amorphous Si2N2O terminated with 1.7 NH2, 3.4 OH and 3.4 NH groups per nm², etch step (*O)Si(OH)3 + H2O(g) + H2O(g) → *OH + H2O(g) + Si(OH)4(g) (H2O breaking the last Si-O back bond, with a second H2O as the proton's relay; once the site has reacted with 2 H2O), reacting Si initially has O nearest neighbors at 1.62, 1.63, 1.63 and 1.68 Å and loses its bond to the one at 1.68 Å, 1.18 nm² cell
functional: HSE06-D3(BJ)//r2SCAN+rVV10
remark: one patch of a glass that a learned potential made; one site of one small amorphous model; the surface is metastable, as it has a lower form
computed gap of the thin slab with its surface states (before the step): 5.09 eV
highest occupied level of the slab (before the step, relative to vacuum): -6.14 eV
lowest unoccupied level of the slab (before the step, relative to vacuum): -1.05 eV

H-covered AlN(000-1) surface, reaction NH2(g) + H* → NH3(g) (abstraction by a radical) at a surface N atom, H on three of every four top atoms, 1.00 nm² cell
functional: HSE06-D3(BJ)//r2SCAN+rVV10
remark: its k-points omit Γ, so the gap may be too wide
computed gap of the thin slab with its surface states (before the step): 4.06 eV
highest occupied level of the slab (before the step, relative to vacuum): -4.77 eV
lowest unoccupied level of the slab (before the step, relative to vacuum): -0.71 eV
computed gap of the thin slab with its surface states (at the transition state): 1.32 eV
computed gap of the thin slab with its surface states (after the step, with any gaseous product gone): 1.46 eV
highest occupied level of the slab (after the step, with any gaseous product gone, relative to vacuum): -4.90 eV